DFT results

PbGe2C (P-6m2), (11-20) surface, 5.9 Å film
functional: DFT-LDA
density of electronic states g(E) within roughly 0.2 eV on either side of the Fermi level: 0.367 states/eV per atom

CrAs, (010) film, about 7 Å thick, with Sb for the outermost As
functional: r2SCAN meta-GGA
density of electronic states g(E) within roughly 0.2 eV on either side of the Fermi level: 0.489 states/eV per atom
spin polarization around the Fermi energy: 14.48 %
maximum atom-resolved spin moment: 3.497 μ_B

WSiC2 (R3m, rhombohedral)
functional: r2SCAN meta-GGA
density of electronic states g(E) within roughly 0.2 eV on either side of the Fermi level: 0.382 states/eV per atom
mean magnitude of the group velocity on the Fermi surface: 3.485 10⁵ m/s

TiPtSi2, (010)-cut slab, about 13 Å thick (on the ordered crystal's own axes), with Pd for the outermost Pt
functional: DFT-LDA
density of electronic states g(E) within roughly 0.2 eV on either side of the Fermi level: 0.515 states/eV per atom

SnGe (P-3m1, trigonal)
functional: optB86b-vdW
density of electronic states g(E) within roughly 0.2 eV on either side of the Fermi level: 0.243 states/eV per atom

delta-AuSn
functional: DFT-LDA
density of electronic states g(E) within roughly 0.2 eV on either side of the Fermi level: 0.314 states/eV per atom
mean magnitude of the group velocity on the Fermi surface: 11.46 10⁵ m/s

Zr2S2SeTe (Pm), sheet, 1 layer
functional: PBE+D3(BJ)
remark: doubtful
density of electronic states g(E) within roughly 0.2 eV on either side of the Fermi level: 0.126 states/eV per atom

ZrTiN2(11-20) (R-3m, rhombohedral), 4.7 Å film
functional: DFT (PBEsol)
remark: doubtful
density of electronic states g(E) within roughly 0.2 eV on either side of the Fermi level: 0.525 states/eV per atom

1T-tantalum disulphide (P-3m1, trigonal), 2D form, 2 layers
functional: rev-vdW-DF2
density of electronic states g(E) within roughly 0.2 eV on either side of the Fermi level: 0.516 states/eV per atom

CoFe, (110)-cut slab, about 10 Å thick, with Hf for the outermost Fe
functional: r2SCAN meta-GGA
density of electronic states g(E) within roughly 0.2 eV on either side of the Fermi level: 0.375 states/eV per atom
spin polarization around the Fermi energy: 6.95 %
maximum atom-resolved spin moment: 3.102 μ_B

BaSi2, (11-20) film, about 10 Å thick, with Sc for the outermost Ba
functional: DFT-LDA
density of electronic states g(E) within roughly 0.2 eV on either side of the Fermi level: 0.509 states/eV per atom

WP2 (Cmc21), (010) surface, 11.1 Å film
functional: DFT-LDA
density of electronic states g(E) within roughly 0.2 eV on either side of the Fermi level: 0.378 states/eV per atom

HfSeTe (P3m1, trigonal), 2D form, 2 layers
functional: rev-vdW-DF2
density of electronic states g(E) within roughly 0.2 eV on either side of the Fermi level: 0.148 states/eV per atom

BaSrSi4 (I-4m2, tetragonal)
functional: DFT (PBEsol)
density of electronic states g(E) within roughly 0.2 eV on either side of the Fermi level: 0.292 states/eV per atom

LaB6 (Pm-3m)
functional: DFT (PBEsol)
density of electronic states g(E) within roughly 0.2 eV on either side of the Fermi level: 0.128 states/eV per atom

LiPd2Cu(110) (Fm-3m, cubic), 4.2 Å film
functional: DFT-LDA
remark: doubtful
density of electronic states g(E) within roughly 0.2 eV on either side of the Fermi level: 0.612 states/eV per atom

NbMo (Cmmm, orthorhombic)
functional: WC
density of electronic states g(E) within roughly 0.2 eV on either side of the Fermi level: 0.639 states/eV per atom
mean magnitude of the group velocity on the Fermi surface: 7.498 10⁵ m/s

WGe2 (tungsten digermanide) (I4/mmm, tetragonal)
functional: LDA (VWN)
density of electronic states g(E) within roughly 0.2 eV on either side of the Fermi level: 0.316 states/eV per atom
mean magnitude of the group velocity on the Fermi surface: 4.617 10⁵ m/s

HfPtSe3Te (Pm, monoclinic), 2D form, 2 layers
functional: rev-vdW-DF2
density of electronic states g(E) within roughly 0.2 eV on either side of the Fermi level: 0.272 states/eV per atom

Ti2W3 (C2/m, monoclinic)
functional: rev-vdW-DF2
density of electronic states g(E) within roughly 0.2 eV on either side of the Fermi level: 1.111 states/eV per atom

Ti2InC MAX phase(11-20), 4.7 Å film
functional: DFT (PBE)
density of electronic states g(E) within roughly 0.2 eV on either side of the Fermi level: 0.881 states/eV per atom

hexagonal molybdenum monophosphide(11-20), 9.7 Å film
functional: DFT (PBEsol)
density of electronic states g(E) within roughly 0.2 eV on either side of the Fermi level: 0.904 states/eV per atom

HfZr3(11-20) (P-6m2, hexagonal), 6.4 Å film
functional: DFT (PBE)
density of electronic states g(E) within roughly 0.2 eV on either side of the Fermi level: 1.406 states/eV per atom

RuP (ruthenium monophosphide), (100)-cut slab, about 8 Å thick
functional: DFT-LDA
density of electronic states g(E) within roughly 0.2 eV on either side of the Fermi level: 0.796 states/eV per atom